r²SCAN+rVV10 run on TaPd₂Se₃ in P2₁/m, #11 finished: avg. Bader charge (Pd) = -0.11 e, avg. Bader charge (Ta) = 1.74 e, avg. Bader charge (Se) = -0.51 e
DFT (r2SCAN) run on V₂MoB₆ in P6/mmm, #191 finished: unscreened Drude plasma frequency ħω_p = 5.64 eV, smallest principal Drude plasma energy ħω_p = 5.08 eV, Q_LSP (−ε′/ε″) at 633 nm = 0.91, solar absorptance α_s (opaque) = 32 %, luminous transmittance of a 10 nm thick film = 28 %, width of the hyperbolic frequency range = 0.00 eV
r²SCAN+rVV10 run on BiPd₂F₈ in C2/m, #12 finished: formation energy from the elements = -1.79 eV atom⁻¹
DFT (r2SCAN) run on Nb₄GeC₃ in P6₃/mmc, #194 finished: avg. Bader charge (Nb) = 1.59 e, avg. Bader charge (Ge) = -0.84 e, avg. Bader charge (C) = -1.84 e